Computed values

| crystal | space group | system | functional | computed electronic band gap [eV] |
|---|---|---|---|---|
| monoclinic In5AlP4As2 | #8 | ε_biax = +3% in the (001) plane | HSE06@PBE | 0.65 |
| hexagonal ZrSiC2 | #186 | - | GW (G0W0@PBE) | 1.11 |